Simulation summary

| Crystal | Space group | Functional | Remark | Bulk modulus [GPa] |
|---|---|---|---|---|
| CoRh8 | #139 | GGA-PBEsol | not the ground state | 281 |
| Mn2ZnAl | P4/mmm | GGA-PBEsol | - | 134 |